| Compound | Case | Method | Remark | EB(Rh 3d5/2) (EF = 0, calibrated to one experimental line) [eV] | Rh 3d5/2 CLS relative to the substrate component [eV] | Initial-state term of ΔEB(Rh 3d5/2) relative to the substrate line [eV] | Final-state component of the Rh 3d5/2 CLS (referenced to the substrate line) [eV] |
|---|---|---|---|---|---|---|---|
| bare Rh(111) | surface Rh atom (bonded to 2 H and 9 Rh; 0.1 Å above the adsorbate-free surface's top heavy atom; one of 6 alike) beside reacted trisilylamine (split into H3NSi3 (on Rh) and 6 × H (on Rh)), coverage 1.01 per nm² | r²SCAN ΔSCF on r²SCAN+rVV10 geometries | its lab check passed, but had no case like this; other products may be lower | 306.83 | -0.39 | -0.46 | 0.07 |